First-principles data

With r²SCAN+rVV10, we obtain for AlN(10-10), with one F on each top Al and one H on each top N, after replacing 4.3 N per nm² by 3 F each (A = 0.93 nm² per surface cell) (remark: a rebuilt layer, which a real surface needn't reach; from a provisional projection) an ICOHP before modification, averaged over the intact back bonds between N and lifted surface Al bound to 2 added F of -5.60 eV and a ⟨ICOHP⟩ of intact Al–N back bonds after modification (lifted surface Al carrying 2 added F) of -4.84 eV. Calculations on the β-Si3N4(0001) surface bearing 6.0 NH2 and 6.0 NH per nm², with 2.7 HCl per nm² adsorbed (A = 1.50 nm² per surface cell) with r²SCAN+rVV10 (remark: from a provisional projection) yield an average Si-N back-bond ICOHP before surface modification (bonds that stay intact, surface Si that receives 1 added Cl) of -8.21 eV and a back-bond strength as mean ICOHP after modification, intact Si–N bonds of surface Si bonded to 1 added Cl of -8.16 eV. Calculations on initially clean GaN(10-10) with 1.0 adsorbed HF molecules per nm² (A = 0.99 nm² per surface cell) with r²SCAN+rVV10 (remark: from a provisional projection) yield an average Ga-N back-bond ICOHP before surface modification (bonds that stay intact, surface Ga that receives 1 added F) of -6.69 eV and a back-bond strength as mean ICOHP after modification, intact Ga–N bonds of surface Ga bonded to 1 added F of -5.49 eV. With r²SCAN+rVV10, we obtain for TiN (100) surface, bare before adsorption, with 16.8 × 10¹⁴ Cl atoms/cm² adsorbed (A = 0.71 nm² per surface cell) (remark: a rebuilt layer, which a real surface needn't reach; from a provisional projection; the slab may be too thin) an average Ti-N back-bond ICOHP before surface modification (bonds that stay intact, surface Ti that receives 1 added Cl) of -3.52 eV and a back-bond strength as mean ICOHP after modification, intact Ti–N bonds of surface Ti bonded to 1 added Cl of -3.43 eV.